crystal  space group  functional  result
cobalt aluminum germanide (Co$_5$Al$_4$Ge)  P4/mmm  BEEF-vdW  formation energy per atom -0.5 eV per atom
CsLiAgCl$_2$I  P2$_1$  r²SCAN  crystallographic density D$_x$ 3.756 g/cc; average nearest-neighbour interatomic distance 2.616 Å; a-axis length 7.717 Å; b-axis lattice constant 6.072 Å; unit-cell parameter c 8.814 Å; cell angle beta (conventional cell) 107.4 degrees
scandium indium sulfide (ScInS$_3$)  Cmc2$_1$  HSE06+D3(BJ)  formation energy per atom -1.5 eV per atom
Sc$_6$Se$_5$S  P$\bar{6}$2m  HSE06  theoretical bandgap 0.0 eV